First-principles data

PBEsol predicts that the (110) surface of Mn4Fe2PtNi3 in P4mm (8.1 Å film) (remark: doubtful: the cells may be in different spin or electronic states, so their differences needn't come from the stated change) has a magnetic moment of 1.30 μB/atom.
SCAN+rVV10 predicts that the (0001) surface of MgMn2F6 in R-3 (10.1 Å film) has a magnetic moment of 1.11 μB/atom.
r2SCAN predicts that Ga₂PdMn(110) in P4/mmm (d_slab = 7.9 Å) has a magnetic moment of 0.79 μB/atom.
vdW-DF2 predicts that USeTe in Pnma has a magnetic moment of 0.67 μB/atom. In experiments on USeTe (Pnma), the saturation moment per atom is 0.3 μB (PbCl2 type).
PBEsol predicts that CoV in Pm3̄m has a magnetic moment of 0.92 μB/atom.
mTASK gives a 2D form of CdI2-type cobaltous bromide (N = 4 layers) a magnetic moment of 1.00 μB/atom.
r2SCAN+D3(BJ)-ATM predicts that VRb₂Cl₄Br₂(101) in I4/mmm (d_slab = 11.5 Å) has a magnetic moment of 0.11 μB/atom.
rVV10 predicts that V₂TiSe₆ in C2/m has a magnetic moment of 0.23 μB/atom.
r2SCAN+rVV10 gives a sheet of MnSnSe4 in P2/m (3 layers) a magnetic moment of 0.50 μB/atom.
PBEsol gives the (100) surface of LaCoGeN in P4/nmm (5.7 Å film) a magnetic moment of 0.13 μB/atom.
PBEsol gives FeNb in Pm3̄m a magnetic moment of 0.48 μB/atom.
r2SCAN gives a slab cut parallel to the (001) plane of Al₁₂Cr (with a thickness of about 8 Å) a magnetic moment of 0.13 μB/atom.
LDA predicts that NiCoRu in I4mm (remark: doubtful) has a magnetic moment of 0.47 μB/atom.
vdW-DF gives the (0001) surface of Sr3MnN3 in P63/m (5.2 Å film) a magnetic moment of 0.14 μB/atom.
HSE06 predicts that Zn₆TiSc₂(101̄0) in P6/mmm (d_slab = 12.8 Å) has a magnetic moment of 0.26 μB/atom.
HSE12s gives Al₄Pt₂Ti(0001) in R3̄m (d_slab = 13.8 Å) a magnetic moment of 0.15 μB/atom.
LDA predicts that Mn₂PAs in Pmn2₁ has a magnetic moment of 0.76 μB/atom.
PBEsol gives NiCoMo(112̄0) in P3m1 (d_slab = 5.2 Å) a magnetic moment of 0.45 μB/atom.
r2SCAN gives CuNiCo(100) in P4/nmm (d_slab = 6.2 Å) a magnetic moment of 0.84 μB/atom.
HISS predicts that a (111) film of Pt (about 9 Å thick, with Co for the outermost Pt) (remark: doubtful: the cells may be in different spin or electronic states, so their differences needn't come from the stated change) has a magnetic moment of 1.28 μB/atom.
optPBE-vdW predicts that AlCo₆Ta in P4/mmm has a magnetic moment of 0.19 μB/atom.
r2SCAN predicts that AlNi₃U₂(101̄0) in P6₃/mmc (d_slab = 8.9 Å) has a magnetic moment of 0.76 μB/atom.
HSE06 predicts that iron metagermanate clinopyroxene(001) in C2/c (d_slab = 7.5 Å) has a magnetic moment of 0.80 μB/atom.
HSE06 predicts that DyNaSe₂ in R3̄m has a magnetic moment of 1.25 μB/atom.